Computed values

We ran BEEF-vdW on an As atom occupying an Al lattice site (As_Al) in double perovskite Sr₂AlTaO₆ [Fm3̄m, #225] (1 in every 4 substituted) (remark: doubtful: it includes the strain energy of another functional's geometry) and found that its substitutional energy is 6.8 eV.
When an I atom occupying a S lattice site (I_S) (site 2 of 2) in BaLaMn₂S₅ [P4/mmm, #123] (1 in every 20 substituted) is calculated with r²SCAN (remark: not the ground state; doubtful), the N(E) within ~0.4 eV of EF is 0.124 states/eV per atom.
We ran HSE on Fe substituting for Ni in Ni2As [Fm-3m] (1 in 16) (remark: doubtful: the cells may be in different spin or electronic states, so their differences needn't come from the stated change) and found that its N(E) within ~0.4 eV of EF is 0.319 states/eV per atom.
When HfTi₂C [Cmmm, #65] is calculated with GGA-PBEsol, the N(E) within ~0.2 eV of EF is 0.795 states/eV per atom, the ⟨vF⟩ is 2.842 10⁵ m/s, the VRH shear modulus G is 72.42 GPa, the Hill Young's modulus EH is 184.7 GPa, the Poisson's ratio (Voigt–Reuss–Hill average) is 0.275 and the longitudinal sound speed in the polycrystalline material is 5.464 km/s.
When FePt₄(100) [I4/m, #87] (12.2 Å thick film) is calculated with GGA-PBEsol, the N(E) within ~0.2 eV of EF is 1.243 states/eV per atom, the spin polarisation near the Fermi level is -2.93 % and the largest on-site spin moment is 3.271 Bohr magnetons.
When a neutral Ru-on-Al antisite defect (Ru_Al) in RuPdGaAl [Pmmm, #47] (supercell size: 32 atoms, reference: pure elements) is calculated with HSE (remark: doubtful: it includes the strain energy of another functional's geometry), the formation enthalpy is 3.6 eV.
When a Pb atom occupying a Mg lattice site (Pb_Mg) in MgTi₂Sn [P4/mmm, #123] (with 25% lead) is calculated with LDA, the N(E) within ~0.4 eV of EF is 0.969 states/eV per atom.
We ran WC on Li2HfTiRh2Pb2 [P-4m2] (remark: doubtful: it includes the strain energy of another functional's geometry) and found that its mixing energy relative to LiHfRhPb and LiTiRhPb in the F4̄3m structure is 2.910 meV atom⁻¹.
When GaAl₃BAs₅(112̄0) [R3m, #160] (3.9 Å thick film) is calculated with PET-OMAD-S+D3(BJ) (machine-learned potential), the surface energy γ is 0.8 J m-2.
We ran HSE on MgZn₅Se₂Te₄ [P3m1, #156] and found that its calculated largest eigenvalue gap in the neighborhood of the Fermi level is 1.700 eV and its calculated energy gap between occupied and unoccupied states is 1.700 eV.
When BaPdIn(010) [C2/m, #12] (9.5 Å thick film) is calculated with HSE (remark: doubtful: it includes the strain energy of another functional's geometry), the surface energy γ is 0.7 J m-2.
When an Au atom occupying a Nb lattice site (Au_Nb) in M-GdNbO₄ (1 in every 4 substituted) is calculated with PBEsol+SOC (remark: doubtful), the total magnetization of the cell is 27.81 Bohr magnetons, the largest on-site spin moment is 6.737 Bohr magnetons and the maximum on-site orbital magnetic moment (absolute value) is 0.019 Bohr magnetons.